DFT results

crystal & symmetry & case & theory & ionization energy [eV] \\
\hline
monoclinic NaO$_4$I & C2/c & (001) surface plane, 8.8 Å film & DFT (r2SCAN) & 8.71 \\
monoclinic lanthanum niobate & P2/c & (010) surface plane, 17.0 Å film & DFT-PBEsol & 6.81 \\
trigonal MgPb$_2$Se$_3$ & P$\bar{3}$m1 & (10$\bar{1}$0) surface plane, 7.2 Å film & DFT-PBEsol & 4.85 \\
monoclinic Al$_2$Si$_2$O$_7$ & C2/m & (010) surface plane, 12.2 Å film & hybrid DFT (HSE06) & 8.62 \\